Simulation summary

| Crystal | Space group | System | Theory | Remark | Result | expt. |
|---|---|---|---|---|---|---|
| Hf$_{6}$ON | R$\bar{3}$, #148 | - | Boltzmann equation in r2SCAN | without scattering by electrons; metallic, and in good metals electrons carry most of the heat; the lattice part leaves out scattering by electrons, so may be too high | ratio of the best direction's lattice thermal conductivity to the worst's at 300 K by the Boltzmann equation in r2SCAN 1.17; lattice thermal conductivity in its worst direction at 300 K by the Boltzmann equation in r2SCAN 13.11 W/(m K); mean lattice thermal conductivity in r2SCAN at 300 K 13.84 W/(m K) | - |
| Ti$_{3}$NbIn$_{2}$C$_{2}$ | P3m1, #156 | - | DFT (PBEsol) | - | formation energy -0.7 eV per atom | - |
| CaIn$_{2}$ | P6$_{3}$/mmc, #194 | - | optB86b-vdW | - | magnetic moment 0.0 μB per atom | - |
| TiTc2Sb | Fm-3m | temperature: 300 | r2SCAN meta-GGA | - | share of the heat-carrying phonons' scattering that is by four-phonon collisions at 300 K by the Boltzmann equation in r2SCAN 8.8 %; free path beyond which half of the heat is carried at 300 K by the Boltzmann equation in r2SCAN 38.4 nm | - |
| CuNbO$_{3}$ | R3c, #161 | - | r2SCAN+U | - | density 6.08 g/cm³; energy above competing phases 53 meV/atom | - |
| Mg$_{2}$Cd$_{2}$TeSe$_{3}$ | C2, #5 | - | r2SCAN+rVV10 | - | density 4.61 g/cm³; energy above competing phases 49 meV/atom; cohesive energy 3.11 eV/atom | - |
| Na$_{4}$UO$_{5}$ | I4/m, #87 | - | r2SCAN+rVV10 | - | formation energy -2.6 eV per atom | formation enthalpy = -2456.6 kJ/mol (298.15 K, weighted average, selected value, solution calorimetry) |
| RuIrO$_{4}$ | Cmmm, #65 | - | r2SCAN meta-GGA | - | density 9.39 g/cm³; energy above competing phases -4 meV/atom; cohesive energy 5.21 eV/atom; states at Fermi level 0.35 per eV per atom | - |